First-principles data

Within TASK, Cu(Mg) (site 1 of 2) in clinopyroxene magnesium metagermanate (1 out of 8) is found to have a net spin magnetization integrated over the cell of 1 μB and a highest spin magnetic moment among all atomic sites of 0.716 μB.
Cl(S) (site 1 of 6) in NaNbS6 (Cc) (1 out of 24) was studied in r²SCAN+D3(BJ)-ATM, where its net spin magnetization integrated over the cell equals 1 μB and its highest spin magnetic moment among all atomic sites equals 0.568 μB.
Ge substituting for B in Mg3BN3 (P4/mmm) (1 in 8) was studied in HSE06 (remark: doubtful), where its net spin magnetization integrated over the cell equals 0.000 μB and its highest spin magnetic moment among all atomic sites equals 0.007 μB.
Ag(Mg) in LiNbO3-type magnesium titanate (1 out of 8) was studied in PBEsol, where its net spin magnetization integrated over the cell equals 1 μB and its highest spin magnetic moment among all atomic sites equals 0.411 μB.